DFT results

aqueous-phase reaction of HF2⁻ with Ge(GeH3)(OH)2-GeH3 (Ge cluster model) that breaks the Ge-Ge bond, no further explicit waters, etchant at 1 mol/L, associative path / LC-ωPBE-D3(BJ)/SMD//B3LYP-D4 (remark: this method missed its lab check; the change with temperature is unreliable; with so few waters the barrier may be far off; ωB97M-V's barriers for Ge and SiGe are far above those from measured etch rates) / log10 of the reaction rate per bond in 1/s from the Eyring equation at 80 °C with 1 M etchant: -6.0
cubic Y2O3 (Ia-3), Si on Y's site next to a vacancy of Y, charge -1, spin 1/2, on the Y site with 6 O at a mean 2.28 Å and the Y site with 6 O at a mean 2.28 Å, about C1 symmetry, nucleus: Y with 6 O at 2.20 to 2.55 Å, 2.21 Å from the atom with the most spin / PBEsol on HSE06 geometries (remark: this charge is never the stable one; the isotropic part lacks core polarization) / isotropic hyperfine constant a of yttrium-89: 7.34 MHz / Y-89 axial HFCC b (A∥ = a_iso + 2b): -0.22 MHz
θ-Al2O3 (C2/m), Mg on Al's site next to a vacancy of O, charge 0, spin 1/2, on the O site with 3 Al at a mean 1.83 Å and the Al site with 6 O at a mean 1.93 Å, about C1 symmetry, nucleus: O with 4 Al at 1.78 to 1.99 Å, 1.78 Å from the atom with the most spin / r²SCAN on HSE06 geometries (remark: this charge is never the stable one; in a test radical the isotropic part was over 25% off the all-electron value) / ¹⁷O A_iso: -18.4 MHz / anisotropic ¹⁷O hyperfine coupling constant b (A∥ = a + 2b): -3.49 MHz
the gas-phase dissociation WHEt5 → WHEt4 + C2H5 / B2GP-PLYP-D3(BJ)//ωB97X-D3(BJ) (remark: not checked against measurements) / BDE at 0 K: 1.64 eV